| Crystal | System | Functional | Remark | Oxygen K-edge absorption threshold shift ΔE relative to the same atom in the absence of the defect [eV] | O K-edge absorption centroid shift relative to the same atom without the defect [eV] |
|---|---|---|---|---|---|
| low-density a-InGaZnO4 model with ρ = 5.53 g·cm⁻³ | O atom (neighbours Ga at 1.87 Å (which has 4 O), Ga at 2.04 Å (4 O), In at 2.16 Å (4 O); 1.81 Å from the defect) at an O vacancy (charge +2; the missing O was bonded to 3 In and 1 Ga; nearest metals Ga at 2.1 Å, In at 2.3 Å, In at 2.6 Å, In at 2.6 Å and Ga at 3.3 Å) | r²SCAN with half a core hole | such values missed their lab check; a learned potential made the glass; includes a lasting rearrangement of the glass | -0.11 | -0.60 |